Si diffusion along the Σ5 (210)[001] symmetric tilt grain boundary in fcc Cu was studied in r²SCAN (remark: this method missed its lab check), where its segregation energy relative to the most stable site in bulk Cu (negative = favourable) equals -0.38 eV.